DFT results

TaCo₃Ga₂ (P-3m1, trigonal) by DFT (r2SCAN) -> ρ 11.00 g/cm³, E_compound − E_competing phases 34 meV atom⁻¹, cohesive energy of the solid 4.91 eV atom⁻¹, D(E_F) 0.22 per eV per atom
nitratine (NaNO3) (R-3c) by r2SCAN+rVV10 -> ρ 2.38 g/cm³, E_compound − E_competing phases -255 meV atom⁻¹, cohesive energy of the solid 3.95 eV atom⁻¹ [measured: density = 2.3 g/cm³ (298 K), cohesive energy = 1795.4 kJ/mol (298 K)]
Cu5SnO4(BO3)2 (P21/c) by r2SCAN+U -> ρ 5.55 g/cm³, E_compound − E_competing phases 22 meV atom⁻¹
Cu₂CdSnTe₃S (Cm, monoclinic) by r2SCAN+rVV10 -> ρ 5.87 g/cm³, E_compound − E_competing phases 33 meV atom⁻¹, cohesive energy of the solid 3.23 eV atom⁻¹
Nd2Cu2Hg (P4/mbm) by DFT (r2SCAN) -> ρ 9.11 g/cm³, E_compound − E_competing phases 37 meV atom⁻¹, D(E_F) 0.79 per eV per atom
In₂VO₅ (Pna2₁, orthorhombic) by r2SCAN+U -> ρ 6.39 g/cm³, E_compound − E_competing phases 0 meV atom⁻¹ [measured: In2VO5 (Pnma): density = 6.52 g/cm³ (single crystal, measured density)]
CuHg₂InS₄ (I-42m, tetragonal) by DFT (r2SCAN) -> ρ 6.25 g/cm³, E_compound − E_competing phases 15 meV atom⁻¹, cohesive energy of the solid 2.80 eV atom⁻¹, D(E_F) 0.00 per eV per atom
MnGaGe (P4/nmm, tetragonal) by DFT (r2SCAN) -> ρ 6.75 g/cm³, E_compound − E_competing phases 41 meV atom⁻¹, cohesive energy of the solid 3.43 eV atom⁻¹, D(E_F) 0.43 per eV per atom
TmTa₂Fe₉ (R-3m, rhombohedral) by DFT (r2SCAN) -> ρ 10.43 g/cm³, E_compound − E_competing phases 5 meV atom⁻¹, D(E_F) 0.48 per eV per atom
Y₄Cu₂AuSb₈ (I-42m, tetragonal) by r2SCAN+rVV10 -> ρ 7.59 g/cm³, E_compound − E_competing phases 33 meV atom⁻¹, cohesive energy of the solid 4.20 eV atom⁻¹, D(E_F) 0.28 per eV per atom
NaTl₃Th₂Te₆ (C2/m, monoclinic) by r2SCAN+rVV10 -> ρ 7.16 g/cm³, E_compound − E_competing phases 3 meV atom⁻¹, cohesive energy of the solid 4.02 eV atom⁻¹
Sn₂O₃ (P2₁/c, monoclinic) by DFT (r2SCAN) -> ρ 6.16 g/cm³, E_compound − E_competing phases 8 meV atom⁻¹, cohesive energy of the solid 4.64 eV atom⁻¹
elpasolite Cs₂NaInF₆ by DFT (r2SCAN) -> ρ 4.90 g/cm³, E_compound − E_competing phases -42 meV atom⁻¹, cohesive energy of the solid 4.03 eV atom⁻¹ [measured: density = 4.87 g/cm³ (K2NaCrF6 type, X-ray density)]
SmPd₂Ga₂ (I4/mmm, tetragonal) by DFT (r2SCAN) -> ρ 8.97 g/cm³, E_compound − E_competing phases 26 meV atom⁻¹, D(E_F) 0.67 per eV per atom
InGaN₂ (Pmc2₁, orthorhombic) by DFT (r2SCAN) -> ρ 6.61 g/cm³, E_compound − E_competing phases 33 meV atom⁻¹, cohesive energy of the solid 4.05 eV atom⁻¹
Cu₂GaO₂(BO₃) ludwigite by r2SCAN+U -> ρ 5.55 g/cm³, E_compound − E_competing phases 11 meV atom⁻¹
SmPd₂Ga (Pnma, orthorhombic) by DFT (r2SCAN) -> ρ 9.60 g/cm³, E_compound − E_competing phases -19 meV atom⁻¹, D(E_F) 0.48 per eV per atom
In₅Bi₃ (I4/mcm, tetragonal) by DFT (r2SCAN) -> ρ 8.63 g/cm³, E_compound − E_competing phases 100 meV atom⁻¹, cohesive energy of the solid 2.32 eV atom⁻¹, D(E_F) 0.49 per eV per atom
MgTeO₃ (R-3, rhombohedral) by DFT (r2SCAN) -> ρ 4.53 g/cm³, E_compound − E_competing phases 51 meV atom⁻¹, cohesive energy of the solid 4.36 eV atom⁻¹
Sr₂CaCu₆(BO₃)₆ (C2, monoclinic) by r2SCAN+U -> ρ 3.99 g/cm³, E_compound − E_competing phases 32 meV atom⁻¹
Ta₂NiAs (P2₁/m, monoclinic) by DFT (r2SCAN) -> ρ 13.57 g/cm³, E_compound − E_competing phases 29 meV atom⁻¹, cohesive energy of the solid 6.32 eV atom⁻¹, D(E_F) 0.47 per eV per atom
NaErTi2O6 (Pmn21) by r2SCAN+rVV10 -> ρ 5.90 g/cm³, E_compound − E_competing phases -12 meV atom⁻¹
Bi2SnTe4 (R-3m) by vdW-DF-cx -> ρ 7.48 g/cm³, E_compound − E_competing phases 0 meV atom⁻¹ [measured: density = 7.49 g/cm³ (trigonal, calculated from lattice parameters)]
AuSb₂ (Pa-3, cubic) by optB86b-vdW -> ρ 9.54 g/cm³, E_compound − E_competing phases -31 meV atom⁻¹, D(E_F) 0.45 per eV per atom [measured: density = 9.98 g/cm³ (cubic)]
Ca2V2O7 (P-1) by DFT (r2SCAN) -> ρ 3.38 g/cm³, E_compound − E_competing phases 20 meV atom⁻¹, cohesive energy of the solid 6.03 eV atom⁻¹
CuCd(AsO₄)(OH) (Pnma, orthorhombic) by r2SCAN+U -> ρ 5.58 g/cm³, E_compound − E_competing phases -22 meV atom⁻¹
Sc₅Bi₂ (Pnma, orthorhombic) by DFT (PBEsol) -> ρ 6.18 g/cm³, E_compound − E_competing phases 212 meV atom⁻¹, D(E_F) 0.97 per eV per atom
PdAg₂ (C2/m, monoclinic) by DFT (r2SCAN) -> ρ 10.87 g/cm³, E_compound − E_competing phases 6 meV atom⁻¹, cohesive energy of the solid 3.34 eV atom⁻¹, D(E_F) 0.29 per eV per atom
epsilon-Ti₂N (P4₂/mnm, tetragonal) by r2SCAN+rVV10 -> ρ 4.98 g/cm³, E_compound − E_competing phases -52 meV atom⁻¹, cohesive energy of the solid 6.38 eV atom⁻¹, D(E_F) 0.45 per eV per atom [measured: density = 4.913 g/cm³ (X-ray density)]
Mg3MoO6 (R-3) by r2SCAN+rVV10 -> ρ 4.11 g/cm³, E_compound − E_competing phases 51 meV atom⁻¹, cohesive energy of the solid 5.52 eV atom⁻¹
HgCd₄S₅ (I-4, tetragonal) by DFT (r2SCAN) -> ρ 5.27 g/cm³, E_compound − E_competing phases 10 meV atom⁻¹, cohesive energy of the solid 2.64 eV atom⁻¹ [measured: HgCd4S5 (phase not stated): density = 5.492 g/cm³ (orthorhombic, calculated from X-ray cell)]
Hf₅O₂N₅ (C2/m, monoclinic) by DFT (r2SCAN) -> ρ 11.86 g/cm³, E_compound − E_competing phases 60 meV atom⁻¹, cohesive energy of the solid 7.44 eV atom⁻¹, D(E_F) 0.08 per eV per atom